Simulation summary

[r²SCAN+rVV10] Bi2Te2Se(0001) [R-3m]/CdS(11-20) [P63mc] interface, coincidence cell 3: work of separation = 0.222 J/m², shortest distance across = 3.47 Å, interface dipole = -0.222 eV
[r²SCAN+rVV10] ZrSi2(010) [Cmcm]/Ba4As2O(001) [I4/mmm] interface: shortest distance across = 2.49 Å, interface dipole = 2.15 eV
[r²SCAN+rVV10] V-terminated 211 MAX-structured V2AlC(0001)/W(110) interface: work of separation = 5.87 J/m², work of adhesion (at most twice the metal's surface energy) = 5.87 J/m², contact angle = 59.9 degrees, spacing = 2.26 Å
[r²SCAN+rVV10] AcOCl(001) [P4/nmm]/Si(100) [Fd-3m] interface: shortest distance across = 2.39 Å, interface dipole = -0.595 eV